Simulation summary

compound, space group, case, theory, remark, result
AlN(10-10) surface with every topmost Al capped by one NH2 and every topmost N by one H, -, "Cl atom (in Cl3Ti; bonded to Ti) of the adsorbed product of the step N-H* + TiCl4 → N-TiCl3* + HCl, coverage 1.08 per nm²", PBEsol ΔSCF on r2SCAN+rVV10 geometries, "its lab check passed, but had no case like this; the product may have lower forms", "core-level Cl 2p3/2 binding energy (from the vacuum level of the adsorbate-free surface, calibrated to one measured line) 201.44 eV"
amorphous Ga-Zn oxide (Ga:Zn = 1:1), -, "Ga atom (neighbours O at 1.84, 1.85, 1.85 and 1.89 Å; nearest metal Zn at 3.19 Å; 4.93 Å from the defect) at an O vacancy holding one H (charge 0; as H on metal; the missing O was bonded to 1 Ga and 3 Zn; nearest metals Zn at 1.8 Å, Zn at 1.9 Å, Ga at 1.9 Å, Ga at 2.9 Å and Zn at 3.0 Å)", LAK on r2SCAN geometries, not checked against measurements; a learned potential made the glass; it may ionize in a larger cell; the isotropic part lacks core polarization; this form is never the stable one in HSE06, isotropic ⁶⁹Ga hyperfine coupling 162 MHz; principal ⁶⁹Ga hyperfine value (smallest in size) 158 MHz; principal ⁶⁹Ga hyperfine value (middle in size) 159 MHz; principal ⁶⁹Ga hyperfine value (largest in size) 169 MHz
hafnium carbide, Fm-3m, "vacancy-mediated Ge diffusion, on C's site, paired with a vacancy of C", r²SCAN, not checked against measurements, solute-vacancy binding energy (positive if they attract) 0.13 eV
decomposition of surface-bound CH3C(CH2)OH to surface-bound CH3C(CH2)O and hydrogen adatom on Pt(111), -, -, optB88-vdW//rev-vdW-DF2, the same calculation in rev-vdW-DF2 missed its lab check, activation barrier from the adsorbed reactant 0.69 eV; energy of the transition state relative to the gas-phase reactant -0.82 eV
CuAu-I ordered InGaAs2, -, "vacancy–H defect pair (V_In–H_i), In and Ga in alternate (001) planes (the real alloy is mostly random), charge -2, Cs symmetry, local vibrational mode: the 3rd highest of 3, a bend or wag of H across its bond to As", r²SCAN, -, isotope shift of the harmonic wavenumber (D in place of the defect's H) -138.5 cm-1; harmonic H/D wavenumber ratio (D in place of the defect's H) 1.383
V_Si near the SiO2/Si(111) interface, -, "1.5 Å into the Si from interface 2, at a site bonded to 4 Si", TASK, one site in one model; includes a wider rearrangement of the stack; the carrier is trapped on other atoms nearby; the same calculation in HSE06 missed its lab check, transition level above valence band of Si (0/-1) 0.90 eV
hydroxyl-terminated alpha-Al2O3(1-102) with 4.1 terminal and 4.1 bridging OH groups per square nanometer, -, "C atom (in C2H6Al; bonded to 3 H and Al, and to Al of the surface) of reacted AlMe3 (split into C2H6Al (on Al and O) and CH3 (on Al)), coverage 0.82 per nm²", PBEsol ΔSCF on r2SCAN+rVV10 geometries, not checked against measurements; other products may be lower, core-level C 1s binding-energy shift (relative to C bonded to 3 H and Al in gaseous AlMe3) -0.71 eV
monoclinic gallium(III) oxide, -, "Fe incorporated on the Ga sublattice, charge -1, spin 2, on the Ga site with 6 O at a mean 2.00 Å, about Cs symmetry, nucleus: Fe with 6 O at 2.01 to 2.22 Å, part of the defect and with the most spin", r2SCAN on HSE06 geometries, -, net spin on the atom (in its Voronoi cell) 3.705 electrons
gaseous TiEtCl2, -, name: dichloro(ethyl)titanium, binary-encounter-Bethe (BEB) theory on Hartree-Fock orbitals with an ωB97M-V threshold, not checked against measurements, total electron-impact ionization cross section at 8 eV 0.00326 Å²; total electron-impact ionization cross section at 10 eV 0.129 Å²; total electron-impact ionization cross section at 12 eV 0.415 Å²
Cl_O in a-InGaZnO4, -, mean over sites, HISS + transition-state theory with r2SCAN prefactors, a learned potential made the glass; not checked against measurements; a lower hop is often missed; one hop doesn't show how mobile it is, "log10 of the lowest-barrier hop's rate per second (charge +1, Cl moves to another place, at 100 °C) -11.9; log10 of the lowest-barrier hop's rate per second (charge +1, Cl moves to another place, at 250 °C) -4.7; log10 of the lowest-barrier hop's rate per second (charge +1, Cl moves to another place, at 400 °C) -0.7"
the reaction Rh(C2H4)2(acac)(g) + 47/6 O3(g) → Rh(s) + 9 CO2(g) + 15/2 H2O(g), -, acac: acetylacetonate, ωB97M(2) with measured sublimation enthalpies, the same calculation in ωB97M-V missed its lab check, reaction enthalpy at 298 K -66.27 eV
monoclinic HfO2(-111) with hydroxyl coverages of 2.3 OH/nm² (terminal) and 2.3 OH/nm² (bridging), -, "reaction O-AlMe(OiPr)* + H2O → O-Al(OH)(OiPr)* + CH4 (co-reactant's ligand exchange; following O-H* + AlMe2(OiPr) → O-AlMe(OiPr)* + CH4; the grafted Al is bonded to one O and one OH of the surface), 1.31 nm² cell", HSE06-D3(BJ)//r2SCAN+rVV10, not checked against measurements, "adsorption energy before reaction (negative if bound) -1.32 eV; reaction energy (from the separated reactants to the separated products) -1.33 eV; reaction energy (from the separated reactants to the adsorbed products, before desorption) -1.65 eV; desorption energy of the gaseous product 0.33 eV"
clean InAs(110), -, "reaction H2S → SH* + H* (dissociative adsorption), 1.57 nm² cell", r2SCAN+rVV10, -, zero-point correction to the activation barrier (from the adsorbed state) -0.03 eV; zero-point correction to the transition-state energy (relative to the separated reactants) 0.03 eV; zero-point correction to the adsorption energy before reaction 0.06 eV; zero-point correction to the reaction energy (from the separated reactants to the product) 0.04 eV
Ti2CN, I4_1/amd, "Cd incorporated on the Ti sublattice, an ordered alloy", r²SCAN, not checked against measurements, solution energy (against bulk Cd and bulk Ti) 6.63 eV
c-boron nitride, -, "N-on-B antisite, charge -1, spin 1/2, about Cs symmetry, nucleus: N with 2 N at 1.43 Å, part of the defect, 1.9 Å from the atom with the most spin", HSE06, -, net p spin on the atom (in its PAW sphere) 0.259 electrons
amorphous In-Ga-Zn oxide (In:Ga:Zn = 1:1:2), -, "Zn atom (bonded to 5 O; 3.86 Å from the defect) at an O vacancy with one H 2.2 Å away (charge -1; as H on metal; the missing O was bonded to 2 Ga and 1 Zn; the metals nearest to the vacant site are Ga at 1.6 Å, Zn at 1.7 Å, Ga at 2.7 Å, Zn at 3.1 Å and Zn at 3.2 Å)", HSE06 on r2SCAN geometries, "such values missed their lab check; a learned potential made the glass; metals trap two of the electrons, and in HSE06 such forms are almost never as stable as charge +1; includes a lasting rearrangement of the glass", quadrupole coupling C_Q of ⁶⁷Zn 20.9 MHz